amorphous Ga₂O₃ (a-Ga₂O₃), Ga atom (with a share of the trapped electrons; neighbours O at 1.91, 2.01, 2.01, 2.09 and 2.13 Å; nearest metal Ga at 2.73 Å; 1.72 Å from the defect) at an O vacancy (charge 0; the missing O was bonded to 4 Ga; nearest metals Ga at 1.2 Å, Ga at 1.7 Å, Ga at 2.2 Å, Ga at 2.5 Å and Ga at 3.5 Å); r²SCAN (remark: a learned potential made the glass); gain of s electrons in the atom's sphere (relative to the same atom without the defect): 0.05
GaN, vacancy–Mn complex (v_Ga–Mn_Ga), charge -2, spin 3/2, about Cs symmetry, nucleus: Ga with 4 N at 1.92 to 1.96 Å, 3.17 Å from the atom with the most spin, mean of 2 alike; PBEsol on HSE06 geometries (remark: may be spin-contaminated); quadrupole coupling eQVzz/h of ⁶⁹Ga: 14.3 MHz; net spin on the atom (in its Voronoi cell): 0.019 electrons
2H-WS2 (P63/mmc) with Ru on 4.17% of the W sites (7.7×10²⁰ cm⁻³), bulk layered crystal, periodic array of neutral dopants, at the undoped r2SCAN+rVV10 lattice, site symmetry mm2, no spin-orbit coupling; r2SCAN on r2SCAN+rVV10 geometries (remark: not checked against measurements; another form is close in energy, and other methods may prefer it; the valence band edge is ill-defined); calculated mean energy of the second-lowest impurity band in the gap (above the valence band edge): 0.97 eV; calculated bottom of the second-lowest impurity band in the gap (above the valence band edge): 0.79 eV; calculated top of the second-lowest impurity band in the gap (above the valence band edge): 1.05 eV; filling of the second-lowest impurity band in the gap: 0.0 %; share on Ru of the second-lowest impurity band in the gap: 26 %; share on Ru's neighbors of the second-lowest impurity band in the gap: 14 %
4H-SiC (P63mc), Ca on Si's site, 4H polytype, charge -1, spin 1/2, on the quasi-cubic site of Si, about Cs symmetry, nucleus: Si with 4 C at 1.87 to 1.89 Å, 3.21 Å from the atom with the most spin; PBEsol on HSE06 geometries; net spin on the atom (in its Voronoi cell): 0.001 electrons
pristine tantalum (110) substrate, Hf atom (bonded to 3 N, H and C, and to Ta of the surface) of intact adsorbed HfCp(NMe2)3, coverage 0.81 per nm²; r2SCAN ΔSCF on r2SCAN+rVV10 geometries (remark: its lab check passed, but had no case like this; partly dissociated, with a bond stretched by over 18%; its calibration, in a metal, may not carry over; less sure for a transition metal in a compound); core-level Hf 4f7/2 binding energy (from the Fermi level, calibrated to one measured line): 15.15 eV
W (Im3̄m, #229), ordered Ca-for-W substitution (1 per 16 W sites), neutral W15Ca cell of symmetry Pm-3m, in tension along [100], other stresses relaxed; r²SCAN; transverse strain (along [010], at 15% tensile strain): -4.3 %; transverse strain (along [010], at 17.5% tensile strain): -5.1 %
In-Ga-Zn oxide (amorphous, 1:1:2 metal atomic ratio), Zn atom (bonded to 4 O at 1.91 to 2.27 Å), defect-free, quenched sample 7; LAK on r2SCAN geometries (remark: such values missed their lab check; a learned potential made the glass); quadrupole coupling C_Q of ⁶⁷Zn: -28.3 MHz
baddeleyite (ZrO₂), vacancy–Ta complex (v_O–Ta_Zr), charge 0, spin 1/2, on the O site with 4 Zr at a mean 2.21 Å, about C1 symmetry, nucleus: O with 1 Ta at 2.04 Å and 2 Zr at 2.07 to 2.15 Å, 2.04 Å from the atom with the most spin; HSE; principal ¹⁷O hyperfine value (smallest in size): 4.99 MHz; principal ¹⁷O hyperfine value (middle in size): 6.06 MHz; principal ¹⁷O hyperfine value (largest in size): -8.43 MHz; core-polarization part of the isotropic ¹⁷O hyperfine coupling: 2.38 MHz
In_Hf near the a-HfO₂/a-In₃GaZn₂O₈ interface, 0.0 Å into the amorphous In3GaZn2O8 from interface 1, at a site bonded to 6 O; HSE (remark: one site in one model); net spin moment (charge state 0): 1 μB; length of the In atom's shortest bond, to O (charge state 0): 2.070 Å; intrinsic atomic orbital (IAO) charge of the In atom (charge state 0): 1.16 e; largest Hirshfeld spin of one atom, on O (charge state 0): 0.59 μB
bare, unpassivated amorphous Al₂O₃, surface Al atom (bonded to 5 O; 2.4 Å below the adsorbate-free surface's top heavy atom) beside intact adsorbed PH3, coverage 0.90 per nm²; r2SCAN ΔSCF on r2SCAN+rVV10 geometries (remark: its lab check passed, but had no case like this; one small patch, and a learned potential made the glass; its calibration, in a metal, may not carry over); core-level Al 2p3/2 binding energy (from the vacuum level of the adsorbate-free surface, calibrated to one measured line): 80.27 eV
β-phase Si₃N₄ (0001) surface with areal densities of 6.0 NH₂/nm² and 6.0 NH/nm², band of the rock of NH2 bonded to Mo (one mode per cell) at the reacting site after the step N-MoF5* + NH3 → N-MoF4(NH2)* + HF (earlier: MoF6 binds at N-H and loses F as HF; one surface proton had also moved), 1.5 nm² cell; GGA-PBEsol (remark: not checked against measurements; the product may have lower forms); infrared intensity (per cell, field normal to the surface): 38 km/mol
reaction CoCp2(g) + 20/3 O3(g) → Co(s) + 10 CO2(g) + 5 H2(g); RPBE//rev-vdW-DF2 (remark: this method missed its lab check, putting depositions too far uphill); electronic reaction energy: -50.45 eV; reaction free energy with each gas at 1 bar (200 °C): -55.23 eV; reaction free energy with each gas at 1 bar (300 °C): -56.13 eV; reaction free energy with each gas at 1 bar (400 °C): -57.02 eV